{"compound": "Nb4SiC3", "space_group": "P63/mmc", "method": "r2SCAN", "energy of formation [eV/atom]": -0.61}
{"compound": "ZrNb3Ge2", "space_group": "I4mm, #107", "method": "PBEsol", "energy of formation [eV/atom]": -0.60}
{"compound": "Re3CoIr", "space_group": "Cmcm, #63", "method": "r2SCAN", "energy of formation [eV/atom]": -0.11}
{"compound": "SiN2", "space_group": "Pa-3", "method": "r2SCAN", "energy of formation [eV/atom]": -0.63}
{"compound": "C15 LaOs2", "space_group": "Fd-3m, #227", "method": "r2SCAN", "energy of formation [eV/atom]": -0.03}
{"compound": "ZnAl2GeN4", "space_group": "I-4", "method": "r2SCAN", "energy of formation [eV/atom]": -0.96}
{"compound": "CsTlBr3", "space_group": "Fm-3m, #225", "method": "r2SCAN+rVV10", "energy of formation [eV/atom]": -1.28}
{"compound": "Mg3VS4", "space_group": "R-3m, #166", "method": "r2SCAN+rVV10", "energy of formation [eV/atom]": -1.57}
{"compound": "TiPdSi", "space_group": "Pnma, #62", "method": "r2SCAN", "energy of formation [eV/atom]": -0.87}
{"compound": "Al6SiTe3O20", "space_group": "Cmmm, #65", "method": "r2SCAN", "energy of formation [eV/atom]": -2.40}
{"compound": "W2Mo5Tc4RuAl2", "space_group": "P4/mmm, #123", "method": "PBEsol", "energy of formation [eV/atom]": -0.16}
{"compound": "HgCd2ZnSb4", "space_group": "P2_1, #4", "method": "r2SCAN", "energy of formation [eV/atom]": -0.05}
{"compound": "CoBeB", "space_group": "P-62m", "method": "r2SCAN", "energy of formation [eV/atom]": -0.23}
{"compound": "LaRhC", "space_group": "P4_2/mmc, #131", "method": "r2SCAN", "energy of formation [eV/atom]": -0.45}
{"compound": "Y2Mn2Co15", "space_group": "R-3m, #166", "method": "r2SCAN", "energy of formation [eV/atom]": -0.11}
{"compound": "LaNb3O6", "space_group": "P6322", "system": "no spin", "method": "r2SCAN", "energy of formation [eV/atom]": -3.00}
{"compound": "BaCu2GeO4", "space_group": "I4_1/acd, #142", "method": "r2SCAN+U", "energy of formation [eV/atom]": -1.73}
{"compound": "PbSiF6", "space_group": "C2/c", "method": "r2SCAN+rVV10", "energy of formation [eV/atom]": -3.20}
{"compound": "Hg2GeS2", "space_group": "P-4m2, #115", "method": "r2SCAN+rVV10", "energy of formation [eV/atom]": -0.18}
{"compound": "Sc6Ag5", "space_group": "Immm, #71", "method": "r2SCAN", "energy of formation [eV/atom]": -0.16}
{"compound": "CaTa2O4", "space_group": "Cmm2, #35", "method": "HSE06", "energy of formation [eV/atom]": -2.76}
{"compound": "Co5Si2B", "space_group": "I4/mcm, #140", "method": "r2SCAN", "energy of formation [eV/atom]": -0.29}
{"compound": "YCo3O6", "space_group": "Cmcm, #63", "method": "r2SCAN", "energy of formation [eV/atom]": -1.97}
{"compound": "Cs8AuTl3In8", "space_group": "R-3c, #167", "method": "r2SCAN", "energy of formation [eV/atom]": -0.29}